Calculated properties

compound, method, "d(Hf_ads–N_surf), shortest [Å]", shortest hafnium-hafnium bond from adsorbate to surface [Å], "d(C_ads–Hf_surf), shortest [Å]", intra-adsorbate Hf–C bond length [Å], longest C–H bond in the adsorbed species [Å]
Hf(CH3) on the Hf/N-terminated (100) surface of HfN, rev-vdW-DF2, 2.08, 3.07, 2.52, 2.22, 1.12